DFT (r2SCAN) gives F_O in a-InGaZnO<sub>4</sub> (cooling rate 3 K/ps) (charge +1, as a fluoride ion, with F bonded to Ga at 2.10 Å, Zn at 2.17 Å, In at 2.19 Å) (remark: a learned potential made the glass) a highest harmonic wavenumber of the defect's atoms, with the host held of 377 cm-1 and a Bader charge of that F of -0.80 e.